Computed values

At the ωB97M-V//ωB97X-D3(BJ) level, WO₂Cl₂ + SiH₂ → WO₂(SiH₂Cl)Cl (insertion, gas phase) (remark: this method missed its lab check on transition metals' reaction enthalpies) shows a reaction enthalpy at 298 K of -194.1 kJ/mol, a Gibbs energy of reaction at 100 °C and 1 bar of -141.0 kJ/mol, a Gibbs energy of reaction at 200 °C and 1 bar of -125.8 kJ/mol, a Gibbs energy of reaction at 300 °C and 1 bar of -110.6 kJ/mol and a Gibbs energy of reaction at 400 °C and 1 bar of -95.5 kJ/mol.

According to CCSD(T)//PBE0-D3(BJ), the gas-phase reaction Ni(dmap)2 → NiH(dmap) + CH3N(CH3)CH2C(CH3)O (dmap: 1-dimethylamino-2-propoxide) (remark: not checked against measurements; a ground state's spin is unsure) has a reaction enthalpy at 298 K of 270.4 kJ/mol.

According to PBE0-D3(BJ)//ωB97X-D3(BJ), the gas-phase reaction Si(CH3)3(NHSi(CH3)3) + Si(NH2)4 → Si(CH3)3(NH2) + Si(CH3)3(NHSi(NH2)3) (second reactant: a molecular model of an amino group; surface modeled: silicon nitride) (remark: not checked against measurements) has a reaction enthalpy at 298 K of 1.3 kJ/mol.

At the r2SCAN-D4//PBE0-D3(BJ) level, the gas-phase reaction Mo(NtBu)2(NMe2)2 + NH3 → Mo(NtBu)2(NH2)(NMe2) + HNMe2 (remark: not checked against measurements) shows a reaction enthalpy at 298 K of 16.1 kJ/mol.

At the ωB97M-V//ωB97X-D3(BJ) level, the gas-phase oxidative addition Rh(MeCp) + HCl → RhH(MeCp)Cl (remark: this method missed its lab check on transition metals' reaction enthalpies) shows a reaction enthalpy at 298 K of -184.7 kJ/mol, a Gibbs energy of reaction at 100 °C and 1 bar of -127.5 kJ/mol, a Gibbs energy of reaction at 200 °C and 1 bar of -111.7 kJ/mol, a Gibbs energy of reaction at 300 °C and 1 bar of -95.8 kJ/mol and a Gibbs energy of reaction at 400 °C and 1 bar of -80.0 kJ/mol.

At the optB88-vdW//PBE0-D3(BJ) level, the gas-phase reaction MoCp2Cl2 → MoCp2Cl + Cl (remark: not checked against measurements) shows a reaction enthalpy at 298 K of 297.0 kJ/mol.

According to ωB97M(2)//PBE0-D3(BJ), the gas-phase reaction AsH2I → AsH + HI (remark: not checked against measurements) has a reaction enthalpy at 298 K of 200.6 kJ/mol.

According to r2SCAN-D4//ωB97X-D3(BJ), the gas-phase ligand-exchange reaction PtF₆ + Si₂H₆ → PtHF₅ + SiH₃SiH₂F (remark: not checked against measurements; a species has a lower, rearranged form; strong spin-orbit coupling is left out) has a reaction enthalpy at 298 K of -189.0 kJ/mol.